Simulation summary

With ωB97M(2)//PBE0-D3(BJ), we obtain for the gas-phase reaction MoO2Cl2(PMe3) → MoO2Cl2 + PMe3 (remark: this method missed its lab check) a bond dissociation enthalpy at 298 K of 99.9 kJ/mol.

Calculations on an H atom (of a hydroxyl; nearest O at 1.042 and 1.43 Å; its O has Ga at 1.84 Å (which has 4 O), In at 2.12 Å (5 O)) at interstitial H (charge +1; as a hydroxyl; nearest metals Ga at 2.3 Å, In at 2.7 Å, In at 2.8 Å, Ga at 2.8 Å and In at 3.0 Å) in glassy InGaZnO<sub>4</sub> with DFT-r2SCAN (remark: such values missed their lab check, which had only other elements; a learned potential made the glass) yield a quadrupole coupling C_Q of ²H of 0.117 MHz and a field-gradient asymmetry η of 0.15.

Calculations on Mn on Zr's site in free-standing monolayer 1T-ZrS2 with DFT-HSE06 (remark: such sites, shapes and spins missed their lab check) yield a net spin moment (charge 0) of 3 μB, a distance from the Mn atom to its nearest neighbour, S (charge 0) of 2.41 Å, a Bader charge of the Mn atom (charge 0) of 1.38 e, a net spin moment (charge -1) of 4 μB, a distance from the Mn atom to its nearest neighbour, S (charge -1) of 2.42 Å and a Bader charge of the Mn atom (charge -1) of 1.37 e.

Calculations on the electron-attachment-induced cleavage of vapor-phase SnOCl into neutral SnCl and the atomic oxygen anion with CCSD(T)//ωB97X-D3(BJ) (remark: not checked against measurements) yield a thermochemical threshold energy at 0 K of 1.95 eV.

With r²SCAN+rVV10, we obtain for HfO<sub>2</sub> in space group Pca2₁ (No. 29) ((011) film at -2% biaxial strain, uniform polarization reversal with the polar and spacer layers swapping roles) (remark: not checked against measurements) a switching barrier of 75.8 meV per formula unit, a spontaneous polarization (half the charge switched along c) of 58.1 μC/cm² and a spontaneous polarization (normal to the film) of 41.8 μC/cm².

Calculations on SiHCl adsorbed on Si-terminated ZrSi2(021) (axes c < a < b) with r²SCAN+rVV10//rev-vdW-DF2 (remark: the same calculation in rev-vdW-DF2 missed its lab check; some starts fell apart, so it may be short-lived) yield a formation energy (against SiH4(g), HCl(g) and H2(g)) of -1.77 eV.

Calculations on the gas-phase reaction ZrCp2(OtBu)2 → ZrCp2(OtBu) + OtBu with ωB97M(2)//PBE0-D3(BJ) (remark: not checked against measurements) yield a bond dissociation enthalpy at 298 K of 404.0 kJ/mol.

With rev-vdW-DF2//r²SCAN+rVV10, we obtain for EtCOOH adsorbed on amorphous Si3N4 with 4.3 NH2 and 4.3 NH per nm² (coverage 0.86 per nm², intact) (remark: not checked against measurements; one small patch, and a learned potential made the glass; the surface is metastable, as it has a lower form) an adsorption energy (negative if bound) of -0.97 eV.

Calculations on the reaction Ru(PhEt)(chd)(g) → Ru(s) + cyclo[C(CHCH2)CHCHCHCHCH](g) + C6H6(g) + 2 H2(g) (PhEt: ethylbenzene, chd: 1,3-cyclohexadiene) with CCSD(T) with measured sublimation enthalpies yield a reaction enthalpy at 298 K of 0.52 eV.

Calculations on wurtzite Al0.75Sc0.25N with Ga on 8.33% of the cation sites ((0001) film at -1% biaxial strain, one quasi-random Al32Sc12Ga4N48 cell) with r²SCAN+rVV10 (remark: not checked against measurements) yield a lattice constant a of 3.191 Å and a lattice constant c of 5.075 Å.

With r²SCAN ΔSCF on HSE06 geometries, we obtain for a Zn atom (bonded to 3 O at 1.85 to 1.93 Å; 2.9 Å from the defect's centre; 1.5 Å into the amorphous In3GaZn2O8 from the interface) at an O vacancy with added H (charge +3; 0.3 Å into the amorphous HfO2 from the interface) in a stack of amorphous HfO2 on amorphous In3GaZn2O8 (remark: atoms' shifts narrowly missed their lab check; one small model of the interface; includes a wider rearrangement of the stack; atoms move off their sites; the passivant doesn't stay bonded at the defect) a core-level Zn 2p binding-energy shift (relative to the mean line inside the amorphous In3GaZn2O8 without the defect) of 1.36 eV.

With r²SCAN+rVV10, we obtain for the band of the bend of H bonded to two Si (the lower in wavenumber of 2 such; one mode per cell) at the reacting site after the step Cl* + H* → HCl(g) (with both atoms from the first of two neighbouring top atoms that aren't dimerised (SiH-Cl and SiH-H); each site atom also has an outer H) on otherwise H-covered Ge(001)-2×1, with its top layer of Si (2.6 nm² cell) (remark: not checked against measurements; this method's intensities are noisy on Si and Ge, and weak ones by twofold or more; the product may have lower forms) an infrared intensity (per cell, field normal to the surface) of 0.0 km/mol.

Calculations on a substitutional fluorine impurity (F_O) in amorphous In-Ga-Zn-O of composition In:Ga:Zn = 3:1:1 (at an O site originally bonded to Zn at 1.92 Å, In at 2.06 Å, In at 2.08 Å, Fermi level at the conduction band minimum, against ½F2 and ½O2) with DD-PBE0 (remark: a learned potential made the glass; not checked against measurements; one site in one model) yield a formation energy (charge +1) of -0.97 eV.

Calculations on the gas-phase dissociative ionization e⁻ + Se(SiH3)Cl → Se(SiH3)⁺ + Cl + 2 e⁻ with PBE0-D3(BJ)//ωB97X-D3(BJ) (remark: not checked against measurements) yield a thermochemical threshold energy at 0 K of 11.65 eV.

With rev-vdW-DF2, we obtain for SiF<sub>2</sub>CH<sub>3</sub>/NiSi(111) with mixed Ni/Si termination (remark: this method missed its lab check) a formation energy (against CH4(g), SiH4(g), HF(g) and H2(g)) of -3.27 eV.

With r²SCAN+rVV10//rev-vdW-DF2, we obtain for adsorbed CH<sub>3</sub>NH<sub>2</sub> on Mo(111) (remark: the same calculation in rev-vdW-DF2 missed its lab check) an adsorption energy (negative if bound) of -1.38 eV and a formation energy (against CH4(g), NH3(g) and H2(g)) of -0.23 eV.

Calculations on a Br atom (bonded to Al; one of 3 alike) of gaseous aluminium tribromide (AlBr3) (isolated molecule) with RPBE ΔSCF on r²SCAN+rVV10 geometries (remark: its lab check passed, but lacked some of these elements) yield a core-level Br 3d5/2 binding energy (from the vacuum level, calibrated to one measured line) of 76.36 eV and a core-level Br 3d5/2 binding-energy shift (relative to Br bonded to H in gaseous HBr) of -1.00 eV.

With DD-PBE0 on HSE06 geometries, we obtain for F on O's site next to N on O's site in bixbyite In2O3 (Ia-3) (charge +1, spin 1/2, about C1 symmetry, nucleus: O with 4 In at 2.17 to 2.22 Å, 2.91 Å from the atom with the most spin) an isotropic ¹⁷O hyperfine coupling a of -8.55 MHz, an axial ¹⁷O hyperfine coupling b (A∥ = a + 2b) of -7.33 MHz, a quadrupole coupling eQVzz/h of ¹⁷O of 1.94 MHz and a net spin on the atom (in its Voronoi cell) of 0.039 electrons.

With DFT-HSE06, we obtain for orthorhombic scandium osmium carbide Sc<sub>3</sub>OsC<sub>4</sub> (Immm) (r2SCAN structure, axes a < b < c) a mean Fermi velocity of 5.43 ×10⁵ m/s.

Calculations on a near-interface Ge dangling bond backed by three Ge, GeO<sub>2</sub> on Ge(001) (1.5 Å into the Ge from interface 2, total charge 0, reaction: Ge-H → H in one of that atom's back bonds) with r²SCAN + harmonic transition-state theory (remark: one path at one site in one model; only H's modes are counted; no tunnelling; not checked against measurements) yield a kinetic isotope effect on the forward rate, hydrogen over deuterium (at 125 °C) of 1.9, a kinetic isotope effect on the forward rate, hydrogen over deuterium (at 400 °C) of 1.6, a kinetic isotope effect on the reverse rate, hydrogen over deuterium (at 125 °C) of 1.4 and a kinetic isotope effect on the reverse rate, hydrogen over deuterium (at 400 °C) of 1.4.

Calculations on Si-doped polar orthorhombic (Pca2_1) ZrO<sub>2</sub> with Si on 3.12% of the cation sites and uncompensated vacancies on 3.12% of the O sites (stress-free, one quasi-random Zr31SiO62 cell, uniform polarization reversal with oxygen crossing the cation planes, through Pbcm) with r²SCAN+rVV10 (remark: this method missed its lab check; real films switch at far lower fields) yield an intrinsic coercive field from the path's steepest slope (forward) of 14.3 MV/cm and an intrinsic coercive field from the path's steepest slope (backward) of 14.0 MV/cm.

Calculations on the H interstitial at the CoSi<sub>2</sub>(111)/3C-SiC(111) coincidence interface with both sides Si-terminated (one solute atom per 1.10 nm², matched at 9:13 surface cells, rotated by 13.9°, SiC strained by 1.5% and 1.5%) with DFT-PBEsol (remark: not checked against measurements; an idealized interface, with no sites tried inside the SiC) yield a segregation energy from an interstitial site in bulk CoSi2 (negative if bound) (most stable site) of -0.82 eV.

With rev-vdW-DF2, we obtain for single Co atom on freestanding pristine monolayer 1H-NbS<sub>2</sub> (where it lands) (remark: the same calculation in r2SCAN+rVV10 missed its lab check) a distance from the sheet's mid-plane of 1.76 Å.

Calculations on the Σ53 (950)[001] symmetric tilt grain boundary in bcc Ta with LAK + Landauer transport (remark: the same calculation in r2SCAN missed its lab check; may depend on the cell's size) yield a specific resistance of 0.745 fΩ m², a mean electron reflection probability of 55.3 % and a Landauer conductance per area of 0.7421 ×10¹⁵ S/m².